{"compound": "hexagonal OZn", "space_group": "#186", "system": "Sn substituting for Zn at an a-type threading edge dislocation (TED), Burgers vector 1/3⟨11-20⟩, line along [0001], glide plane (1-100), core structure: 8 ring, one defect per 10.4 Å of line", "method": "r²SCAN", "shortest interatomic distance to Sn at the core in charge state +2 [angstrom]": 2.03, "net atomic charge of Sn at the dislocation core from Löwdin population analysis, charge state +2 [e]": 1.56, "distance from the dislocation core center to the most stable site, q = +2 [angstrom]": 2.1, "excess Voronoi volume of its most stable site in the clean dislocation core, for charge state +2 [%]": 3.1}
{"compound": "cubic AsGa", "space_group": "#216", "system": "tin replacing gallium at the arsenic core of the Lomer edge dislocation, Burgers vector 1/2⟨110⟩, line along ⟨110⟩, glide plane (001), core structure: 5/7 ring, one defect per 16.0 Å of line", "method": "r²SCAN", "remark": "the crystal between the cell's cores is strongly sheared", "shortest interatomic distance to Sn at the core in charge state +1 [angstrom]": 2.56, "net atomic charge of Sn at the dislocation core from Löwdin population analysis, charge state +1 [e]": 0.49, "distance from the dislocation core center to the most stable site, q = +1 [angstrom]": 9.6, "excess Voronoi volume of its most stable site in the clean dislocation core, for charge state +1 [%]": 1.2}